formula & symmetry & case & functional & remark & result \\
\hline
alpha-AsBiO4 & - & neutral O vacancy defect (Vac_O) (site 3 of 4), 24 atoms/cell & HSE06@PBE & - & calculated widest gap near the Fermi level 4.372 eV; calculated gap between filled and empty levels 4.372 eV \\
CdMg3SeTe3 & Pmm2 & neutral Cd vacancy defect (Vac_Cd), 32 atoms/cell & PBE0 & - & calculated widest gap near the Fermi level 2.595 eV; calculated gap between filled and empty levels 2.595 eV \\
Ge3N8Si3 & Pm & neutral Si vacancy defect (Vac_Si) (site 1 of 3), 28 atoms/cell & DFT (PBEsol) & - & calculated widest gap near the Fermi level 2.431 eV; calculated gap between filled and empty levels 0.000 eV \\
C2HfSi & Cm & Nb substitutional on Hf (Nb_Hf) (site 1 of 2), -1.5% biaxial strain in the (11-20) plane (indexed on the ordered cell), 1 in 8 & r2SCAN meta-GGA & - & calculated widest gap near the Fermi level 0.895 eV; calculated gap between filled and empty levels 0.000 eV \\
MoSSe3W & P3m1 & - & PBE+D3(BJ) & - & calculated widest gap near the Fermi level 0.743 eV; calculated gap between filled and empty levels 0.743 eV \\
Pt4SeS7 & - & neutral S vacancy (site 3 of 3) in a sheet, 36-atom cell & DFT (PBE) & - & calculated widest gap near the Fermi level 0.793 eV; calculated gap between filled and empty levels 0.793 eV \\
BaClK3Se2 & P4/mmm & neutral interstitial K (K_i), 28 atoms/cell & HSE06 hybrid DFT & - & calculated widest gap near the Fermi level 1.093 eV; largest spin moment on one atom 0.007 μB \\
F2NaTl & R-3m & Mn substitutional on Na (Mn_Na), 1 of 7 replaced & HSE03 & doubtful: the moment doesn't fit the electron count, so bands are partly filled on this k-mesh & calculated widest gap near the Fermi level 1.257 eV; calculated gap between filled and empty levels 0.000 eV; net spin moment of the cell 4.75 μB; largest spin moment on one atom 4.594 μB \\
Al5As6Ga & P3m1 & In substitutional on Ga (In_Ga), 1 of 4 replaced & DFT (PBEsol) & - & calculated widest gap near the Fermi level 1.130 eV; calculated gap between filled and empty levels 1.130 eV \\
LaO8Ta2Y & C2 & neutral O vacancy defect (Vac_O) (site 4 of 4), 24 atoms/cell & HSE06@PBE & - & calculated widest gap near the Fermi level 3.611 eV; calculated gap between filled and empty levels 2.158 eV \\
AlGa2P3 & I-4m2 & neutral interstitial O atom (O_i), 30 atoms/cell & PBE0@PBE & - & calculated widest gap near the Fermi level 2.925 eV; calculated gap between filled and empty levels 2.925 eV \\
S4Se2W3 & P3m1 & neutral interstitial Se (Se_i), 36 atoms/cell & PBE+D3(BJ) & - & calculated widest gap near the Fermi level 0.350 eV; calculated gap between filled and empty levels 0.350 eV \\